DFT results

## silicon monotelluride (space group No. 36), 2D sheet, 2L
r2SCAN+D4 results
ionization energy: 4.6 eV

## GaNi2Ti (space group No. 123)
r²SCAN results
lattice constant a: 3.022 Å
lattice constant c: 5.577 Å